zinc blende GaAs, complex of a Ga antisite on the As site and a Ga antisite on the As site, charge 0, spin 1, about Cs symmetry, nucleus: As with 4 Ga at 2.45 to 2.47 Å, 3.91 Å from the atom with the most spin by HSE06 (remark: the ground state is unsure; the isotropic part lacks core polarization; in a test radical the isotropic part was over 25% off the all-electron value) -> arsenic-75 hyperfine tensor eigenvalue with the smallest absolute value 16.7 MHz, ⁷⁵As principal hyperfine coupling constant of intermediate magnitude 42.3 MHz, arsenic-75 hyperfine tensor eigenvalue with the largest absolute value 56.8 MHz
amorphous InGaZnO_x (In/Ga/Zn molar ratio 1/2/1), O atom (bonded to 2 Ga and 1 Zn; 3.09 Å from the defect) at interstitial H (charge -1; as a hydroxyl; nearest metals Zn at 2.5 Å, Zn at 2.5 Å, Ga at 2.6 Å, Ga at 2.6 Å and Ga at 2.9 Å) by r²SCAN (remark: such values missed their lab check; a learned potential made the glass; metals trap two of the electrons, and in HSE06 such forms are almost never as stable as charge +1; includes a lasting rearrangement of the glass) -> ¹⁷O quadrupolar coupling constant C_Q 6.13 MHz, η_Q 0.60
4H-SiC, Mn-for-Si substitution, 4H polytype, quasi-cubic (k) Si site, charge -1, 4 unpaired electrons by r²SCAN + T-matrix (remark: not checked against measurements; the defect's scattering is probably a little low; a charged defect's resonance can depend on the cell's size; leaves out scattering by the defect's spin or reorientation; rough, as its electronic state depends on the k-points; sensitive to a small gap between the defect's levels) -> lowest phonon scattering resonance frequency (sharp or broad) from phase-shift analysis 4.9 THz
Ta at the Σ5 CSL twist boundary on the (001) plane of fcc Ir, substituting for Ir, 1.35 solute atoms per nm² by PBEsol with spin–orbit coupling + Landauer transport (remark: the same calculation in r2SCAN missed its lab check on pure metals' clean boundaries; may not be converged) -> RA_doped − RA_clean 0.068 fΩ m², Sharvin-corrected specific resistance 0.680 fΩ m², average reflection probability R 56.7 %, Landauer conductance per unit cross-sectional area 0.8333 ×10¹⁵ S/m²
wurtzite GaN [P63mc], complex of the F interstitial and a Be-for-Ga substitution, charge 0, atom: F with 1 N at 1.54 Å and 1 Be at 1.62 Å, part of the defect by PBEsol ΔSCF on r²SCAN geometries (remark: such values missed their lab check, which had only other elements) -> ΔE_B(F 1s) relative to F_N (q = +2) -0.58 eV
a-Ga-Zn-O (cation ratio Ga:Zn = 1:2), Zn atom (bonded to 4 O; 2.46 Å from the defect) at interstitial H (charge +1; as a hydroxyl; nearest metals Zn at 2.4 Å, Zn at 2.5 Å, Ga at 2.6 Å, Zn at 2.7 Å and Ga at 3.4 Å) by LAK on r²SCAN geometries (remark: such values missed their lab check; a learned potential made the glass; includes a lasting rearrangement of the glass) -> ⁶⁷Zn C_Q 30.1 MHz
hydroxylated monoclinic HfO2(-111) slab carrying 2.3 terminal OH groups, 2.3 bridging OH groups and 2.3 H2O molecules per square nanometer of surface, Cl atom (bonded to Hf; accepting 2 H bonds from O) of intact adsorbed HfCl4, coverage 0.76 per nm² by r²SCAN ΔSCF on r²SCAN+rVV10 geometries (remark: its lab check passed, but had no case like this; a bond of the surface opens) -> BE(Cl 2p3/2) relative to E_vac of the surface prior to adsorption (single-line experimental calibration) 203.60 eV
α-cristobalite SiO2(101) with 4.9 single silanols per nm², band of the antisymmetric Si-O stretch of O bonded to two Si (one mode per cell) at the reacting site before the step O-SiMe3* + HfCl4 → O-HfCl3* + SiMe3Cl (earlier: SiMe3(NMe2) binds at O-H and loses NMe2 as HNMe2), 1.6 nm² cell by r²SCAN+rVV10 -> mean internuclear distance r of the bonds taking part in the stretch 1.626 Å, Cartesian IFC between the bonded atoms in the bond direction 25.6 eV/Å²